{"compound": "NaLiSb2Se4", "space_group": "Pmm2", "system": "1 + 1 superlattice", "method": "r2SCAN", "remark": "doubtful: differences from other cells or methods may come from unequal k-meshes, smearings or other settings", "avg. NN distance rNN [Å]": 2.787}
{"compound": "rock-salt HfN", "space_group": "Fm-3m", "method": "PBEsol", "remark": "doubtful", "avg. NN distance rNN [Å]": 2.253}